4H-zinc sulfide (space group P6_3mc, hexagonal), (10-10) surface plane, 6.7 Å thin film | DFT (PBE) | ⟨dNN⟩: 2.259 Å | extent of the slab's atomic coordinates along the surface normal: 6.061 Å | minimum nearest-neighbour distance: 2.207 Å
barium selenite (space group P2_1/m, monoclinic), (010) surface plane, 5.6 Å thin film | DFT (PBE) | valence band maximum below the vacuum level: 6.21 eV